DFT results

the GeNi2Si (010) surface (space group P2_1/m) (3.4 Å thick layer) was studied in r²SCAN, where its work function equals 4.7 eV.
Within vdW-DF-cx, the B2Fe (100) surface (space group Pnma) (7.2 Å thick layer) is found to have a work function of 5.4 eV.